{"compound": "antiparallel bilayer of GaS on H-MoTe2 in AbA AccA stacking", "system": "sites lettered from the bottom, anions in capitals, strained to a common lattice", "method": "HSE06-D3(BJ) on r²SCAN+rVV10 geometries", "remark": "not checked against measurements; sensitive to the layer spacing, which this method didn't relax", "energy relative to AbA BaaB stacking [meV per unit cell]": 118.52}